Simulation summary

## wurtzite GaN (P63mc), Be on Ga's site next to a vacancy of Ga, net spin 2 μB at charge +2 and 1 μB at charge +1
DD-r2SCAN results
remark: the same atoms are lower as another defect; from an extrapolated curve; such barriers missed their lab check, and real ones can be far lower
ΔEb for electron capture, q = +2 (classical, from potential energy curves along the configuration coordinate): 1.75 eV
classical hole trapping barrier from configuration-coordinate potential energy curves, defect charge +1 before capture: 0.01 eV

## (V_O + H) near the interface of amorphous SiO2 with overlying monoclinic HfO2(001), m-HfO2 side of interface 2, defect-interface separation 0.8 Å
HSE06 hybrid DFT results
remark: one site in one model; the defect moves or rebonds away from this site; the passivant doesn't stay bonded at the defect; includes a wider rearrangement of the stack; its depth differs with its charge; not checked against measurements
binding energy (positive if bound) relative to a free H atom (Fermi level at the VBM of monoclinic HfO2): 5.22 eV
binding energy (positive if bound) relative to a free H atom (Fermi level at mid-gap of monoclinic HfO2): 2.38 eV

## gaseous Co(CO)3(NO), name: tricarbonyl(nitrosyl)cobalt
ωB97M-V//ωB97X-D3(BJ) results
remark: spin-contaminated
cobalt 3d content of the orbital containing the added electron in the relaxed negative ion: 48 %
nitrogen 2p content of the orbital containing the added electron in the relaxed negative ion: 18 %
oxygen 2p content of the orbital containing the added electron in the relaxed negative ion: 13 %
carbon 2p content of the orbital containing the added electron in the relaxed negative ion: 12 %
carbon 2s content of the orbital containing the added electron in the relaxed negative ion: 5 %

## cubic Sc2O3 (Ia-3, cubic), Sc-site vacancy complexed with interstitial H, charge 0, C1 symmetry, local vibrational mode: the 2nd highest of 4, a bend or wag of H across its bond to O
r2SCAN meta-GGA results
harmonic wavenumber shift Δν for ¹⁸O-for-¹⁶O substitution at one oxygen atom 0.98 Å from the defect's hydrogen: -1.7 cm^-1

## Ti-doped In2O3 (Ia-3, 4.8×10²⁰ cm⁻³, 1.56% of In sites substituted), neutral impurity under periodic boundary conditions, site surrounded by 6 O, site-symmetry group 2, cell held at the undoped r2SCAN lattice, without spin-orbit coupling
r2SCAN meta-GGA results
remark: not checked against measurements; another form is close in energy, and other methods may prefer it
band velocity at EF normalised to the undoped value after correction for band folding by the dopant array: 0.97
Bloch character of the unfolded band at the Fermi energy: 98 %
Ti contribution to the band at the Fermi level: 0.8 %
wavefunction weight of the undoped band on the replaced atom at kF: 0.9 %

## cubic Co (Fm-3m, cubic), N-O interstitial pair, 108-site supercell, N–O distance 2.54 Å, 2 shared host neighbors, N coordinated by 6 Co and O by 6 Co
PBEsol on rescaled r2SCAN geometries results
remark: not checked against measurements
pair binding energy (positive when binding is favorable): -0.183 eV

## gaseous GaMe2(vinyl), name: dimethyl(vinyl)gallium
binary-encounter-Bethe (BEB) theory on G0W0 levels//ωB97X-D3(BJ) results
remark: not checked against measurements
total electron impact ionisation cross-section at 70 eV: 15.1 Å²
total electron impact ionisation cross-section at 100 eV: 14.6 Å²
total electron impact ionisation cross-section at 200 eV: 11.7 Å²
total electron impact ionisation cross-section at 500 eV: 7.03 Å²
total electron impact ionisation cross-section at 1000 eV: 4.36 Å²

## Si-I, Se substitutional complexed with a Zn substitutional, charge +1, spin 1/2, about Cs symmetry, nucleus: Si with 3 Si at 2.32 to 2.35 Å and 1 Zn at 2.40 Å, with the most spin, mean of 2 alike
HSE06 hybrid DFT results
remark: probably depends on the cell's size; the isotropic part lacks core polarization
²⁹Si principal hyperfine coupling constant (smallest in magnitude): -29.3 MHz
²⁹Si principal hyperfine coupling constant (intermediate in magnitude): -30.5 MHz
largest-magnitude principal value of the ²⁹Si hyperfine tensor: -93.8 MHz

## bare amorphous Al2O3, ligand transfer O* + MoF6 → O-MoF5* + F*, which hands F to a top Al atom (originally bonded to 3 O), 1.11 nm² cell
r2SCAN+rVV10 results
remark: a ligand has nearly transferred in the adsorbed state; one patch of a glass that a learned potential made
difference in zero-point energy between the transition state and the adsorbed state (TS minus adsorbed): -0.03 eV
ZPE correction to E_ads before reaction: 0.07 eV

## (CH3)2NNH2* → CH3N(CH2)NH2* + H* on Ir(111) already carrying 2.9 × 10¹⁴ PF3/cm², slab cell with a surface area of 1.03 nm²
harmonic transition-state theory on RPBE//rev-vdW-DF2 results
remark: any barrier to entering the layer is left out; may be too fast, as any rise to the separated fragments isn't counted
log10 of the reactive uptake coefficient at 300 °C, excluding site blocking by the layer: -11.5

## 4H-SiC(0001) with one H on each top Si atom, recoil ejection of H from the surface, outward normal impulse on an outermost hydrogen atom bound to 1 surface silicon atom, 0.98 nm² simulation cell at 0 K
r2SCAN molecular dynamics results
remark: not checked against measurements
recoil energy at the ejection threshold: 3.97 eV
threshold recoil energy normalized to the frozen-atom removal energy: 1.01

## cubic Ni (Fm-3m, cubic), (2 2 3) surface plane, non-reconstructed, misoriented from the (111) plane
LDA on rescaled PBEsol geometries results
remark: not checked against measurements
surface energy σ: 2.76 J/m^2
experiment: Ni (Fm-3m): mean surface energy = 2.28 J/m² (crystal-vapor)